Computed values

trigonal YScAl2O6 in No. 164 was studied in MACE-MPA-0 (machine-learned potential), where its volume equals 11.3 Å³ per atom.